Simulation summary

Q: What does AM05 give for In$_{6}$SbAs$_{5}$ (Cm)?
A: The DOS within ~0.4 eV of E$_{F}$ is 0.073 states/eV per atom.

Q: What does DFT (LDA) give for In$_{2}$AlCo$_{4}$Ge (Pmmm) (+1.5% (001) biaxial strain)?
A: The DOS within ~0.2 eV of E$_{F}$ is 0.548 states/eV per atom, the spin polarisation in the vicinity of the Fermi level is 25.26 % and the largest local spin magnetic moment μ$_{spin}$ is 0.606 μB.

Q: What does r²SCAN+SOC give for MgRh2ZnGa2 (P-3m1)?
A: The DOS within ~0.2 eV of E$_{F}$ is 0.373 states/eV per atom.

Q: What does BEEF-vdW give for ordered MoTe$_{0.5}$Se$_{1.5}$ (C2/m)?
A: The formation energy per atom is -0.5 eV per atom.

Q: What does DFT (PBEsol) give for BaCuSn (P-6m2) (on the lattice of BaAuSn)?
A: The lowest q = 0 optical phonon frequency ν$_{opt}$ (minus sign if imaginary) is 87.33 cm⁻¹.

Task: estimate the BLYP+SOC result for Co$_{6}$Ti$_{4}$ScLu (I4/mmm).
Answer: magnetic moment 0.3 μ_B/atom

Task: estimate the DFT (LDA) result for ordered In$_{0.8}$Al$_{0.2}$As$_{0.2}$P$_{0.8}$ (R3m).
Answer: calculated direct gap E$_{g}$,dir 0.277 eV

Task: estimate the DFT (LDA) result for SnMgK$_{2}$S$_{4}$ (I$\bar{4}$2m).
Answer: volume per atom 23 Å³/atom

Q: What does DFT (r2SCAN) give for RuFrF$_{6}$ (R$\bar{3}$m)?
A: The volume per atom is 19 Å³/atom.

Q: What does MVS give for K2InBiBr6 (R3)?
A: The direction-averaged hole mass m$_{h}$ (harmonic mean) is 0.371 m_0.

Q: What does PBEsol+D3 give for ordered AlP$_{0.6}$As$_{0.4}$ (Imm2)?
A: The calculated direct gap E$_{g}$,dir is 1.314 eV.

Q: What does DFT (PBEsol) give for La2CoRh2Ni (C2/m) (+0.8% uniaxial strain along [010])?
A: The volume per atom is 17 Å³/atom.